Computed values

Q: What does PBEsol give for the neutral Li vacancy in LiC6 (lithium carbide) (No. 191) (42-atom cell, Li-rich growth conditions)?
A: The E_form is 0.3 eV.

Task: estimate the SevenNet-l3i5 (machine-learned potential) result for the neutral Ni vacancy in LaNi2Ge2 (lanthanum nickel germanide) (No. 139) (relative to the pure elements, supercell of 25 atoms).
Answer: E_form 0.8 eV

Task: estimate the MACE-MPA-0 (machine-learned potential) result for a neutral Sc vacancy (site 2 of 2) in Sc2InGaO6 (R3) (40-atom cell, from the pure elements).
Answer: E_form 12.4 eV

Q: What does r2SCAN give for a neutral N vacancy in WRuN (P4/nmm) (24-atom cell, from the pure elements)?
A: The E_form is 0.6 eV.